trigonal Pt7Ni2 [P-31m, no. 162], nonmagnetic calculation / r²SCAN / calculated electronic band gap: 0.00 eV
GeSi3 [Pmmn] / HSE03 / calculated electronic band gap: 0.96 eV
orthorhombic HfCoGa2 [Cmcm, no. 63], +2% (100) biaxial strain / GGA-PBEsol / calculated electronic band gap: 0.00 eV
tetragonal Zn2AlPN4 [I-4, no. 82] / RS-DDH / calculated electronic band gap: 4.71 eV
Ta2Co2SiGe [Pm], on the lattice of Ta2Pt2SiGe / HISS / calculated electronic band gap: 0.00 eV
triclinic Ba2Au4Sn2SeS5Te2 [P1, no. 1] / GGA-PBEsol / calculated electronic band gap: 0.79 eV
tetragonal LaCoGe [P4/nmm, no. 129], -2.25% (001) biaxial strain, out-of-plane dimension fixed / HSE / calculated electronic band gap: 0.00 eV
rhombohedral MgPd4O8 [R-3m, no. 166] / HSE / calculated electronic band gap: 0.00 eV
wurtzite-stannite Cu2CdSiSe4 / r²SCAN / calculated electronic band gap: 0.80 eV
rock-salt indium(III) arsenide, under an applied pressure of 4 GPa / LAK / calculated electronic band gap: 0.00 eV [observed: InAs (F-43m) at ambient pressure: band gap 0.35 eV (298 K)]
triclinic ZnGa2S2TeSe [P1, no. 1], +0.8% [001] uniaxial strain / RS-DDH / calculated electronic band gap: 2.42 eV
orthorhombic InGa4P2As3 [Imm2, no. 44], -3% (001) biaxial strain / HSE / calculated electronic band gap: 1.60 eV
orthorhombic GaAlSe3 [Cmc21, no. 36], -1.2% (010) biaxial strain / LDA / calculated electronic band gap: 1.75 eV
SnHgSe2 [I-42d] / vdW-DF3-opt2 / calculated electronic band gap: 0.25 eV
Mg2CdZnO4 [Pm], +0.8% uniaxial strain along [100] / HSE06@PBE / calculated electronic band gap: 2.95 eV
tetragonal CoCu2Ni2 [I4mm, no. 107] / HSE / calculated electronic band gap: 0.00 eV